{"compound": "SeO₂", "space_group": "Pmc2₁", "method": "r2SCAN meta-GGA", "formation enthalpy [eV atom⁻¹]": -0.70, "expt.": "SeO2 (P42/mbc): formation enthalpy -56.4 kcal/mol (298 K)"}
{"compound": "SnAs", "space_group": "Pm3̄m", "method": "r2SCAN+rVV10", "formation enthalpy [eV atom⁻¹]": 0.27}
{"compound": "Rb₂TlSbBr₆", "space_group": "Fm3̄m", "method": "HSE06 hybrid DFT", "formation enthalpy [eV atom⁻¹]": -1.20}
{"compound": "Ca(OH)₂-II", "method": "r2SCAN+rVV10", "formation enthalpy [eV atom⁻¹]": -2.04, "expt.": "Ca(OH)2 (portlandite, P-3m1): formation enthalpy -235.8 kcal/mol, or -2.045 eV/atom (298 K)"}